DFT results

crystal	case	functional	remark	ΔE<sub>seg</sub> for the lowest-energy segregation site, bulk Mo interstitial reference (negative = attractive) [eV]
C at the CSL interface of Mo(110) with two graphene layers	one solute atom per 1.12 nm², matched at 16:22 surface cells, rotated by 6.2°, graphene strained by -0.1% and -2.6%	RPBE+D4	not checked against measurements; an idealized interface, with no sites tried inside the graphene; its dispersion energy is unsure; its electronic state is unsure	-1.43